compound	symmetry	case	method	remark	inverse-square step repulsion constant A (A/w² contribution to the step energy per length at separation w) [meV Å]
Ru (ruthenium metal)	P6₃/mmc	step along [-12-10] on the (10-10) surface, single-layer height, without reconstruction	RPBE on rescaled PBEsol geometries	not checked against measurements; not resolved from the numerical error	416